DFT results

formula & space group & system & theory & remark & result \\
\hline
single gas-phase pair of neutral C and Ge atoms & - & lowest-energy spin-unrestricted solution found & scalar-relativistic Hartree-Fock & unlike r2SCAN's & net number of unpaired spins (1.4 Å apart) 2 \\
beta-Ga$_2$O$_3$ & C2/m & gold at the gallium position ($\mathrm{Au_{Ga}}$), q = +2 defect on the Ga(oct) site, excl. free-carrier scattering, directional avg. & PBEsol (partly with r²SCAN force constants) + T-matrix and Boltzmann transport & the same calculation in r2SCAN missed its lab check on dopants that give free carriers; the defect's scattering is probably a little low & lattice thermal conductivity at 300 K (1e17 defects/cm³) 17.0 W/(m K); lattice thermal conductivity at 300 K (1e18 defects/cm³) 16.9 W/(m K); lattice thermal conductivity at 300 K (1e19 defects/cm³) 16.6 W/(m K); lattice thermal conductivity at 300 K (1e20 defects/cm³) 14.3 W/(m K); lattice thermal conductivity at 300 K (1e21 defects/cm³) 7.87 W/(m K) \\
Al & Fm-3m & Mn-H pair (Mn on Al's site and interstitial H), 108-site supercell & DFT (r2SCAN) & not checked against measurements; the functionals find different magnetic states; may not be converged with the k-mesh; only an order of magnitude, with no vibrational entropy & log10 of the equilibrium pairing constant (the pairs' concentration over the product of the lone atoms', all per host atom, in dilute solution at 100 °C) 2.2; log10 of the equilibrium pairing constant (the pairs' concentration over the product of the lone atoms', all per host atom, in dilute solution at 400 °C) 1.8 \\
gas-phase electron-impact dissociative ionization MnOCl$_2$ + e⁻ → MnOCl⁺ (rearranged) + Cl + 2e⁻ & - & - & r²SCAN-D4//ωB97X-D3(BJ) & not checked against measurements; a ground state's spin is unsure & thermochemical threshold energy at 0 K 13.71 eV \\
Al8Mo3 & C2/m & jump of one host Al atom into a neighboring Al vacancy, 2.71 Å jump with fractional vector 0.26, 0, -0.08, from the 4i Al site whose nearest neighbor is Al at 2.68 Å to an equivalent one, cell with β = 101° & RPBE & not checked against measurements & energy barrier 0.43 eV \\
the gas-phase reaction LaCp2(iBu) → LaCp2 + iBu & - & - & a collision-limit estimate on PBE0-D3(BJ) & not checked against measurements & log10 of an upper bound on the high-pressure rate constant in s⁻¹ (200 °C) -8.5; log10 of an upper bound on the high-pressure rate constant in s⁻¹ (300 °C) -3.7; log10 of an upper bound on the high-pressure rate constant in s⁻¹ (400 °C) -0.2 \\
gas-phase dissociative electron attachment e⁻ + RhCp(CO)(NMe3) → RhCp(NMe3)⁻ + CO & - & - & PBE0-D3(BJ)//ωB97X-D3(BJ) & not checked against measurements; the double hybrid and the other functionals disagree; a ground state's spin is unsure & thermochemical threshold energy at 0 K 2.34 eV \\
Lu$_3$Cu$_4$Ge$_4$ & Immm & crystal structure from r²SCAN, cell edges a, b, c in order of increasing length & r²SCAN + Boltzmann transport with a constant mean free path & this method missed its lab check; a component's sign depends on the scattering that is assumed; so anisotropic that a polycrystal's value can lie far from the mean & ordinary weak-field Hall coefficient at 295 K (negative if electron-like) (field along a) 4.92 ×10⁻¹⁰ m³/C; ordinary weak-field Hall coefficient at 295 K (negative if electron-like) (field along b) 4.71 ×10⁻¹⁰ m³/C; ordinary weak-field Hall coefficient at 295 K (negative if electron-like) (field along c) 10.7 ×10⁻¹⁰ m³/C; ordinary weak-field Hall coefficient at 295 K (negative if electron-like) (averaged over directions) 6.76 ×10⁻¹⁰ m³/C \\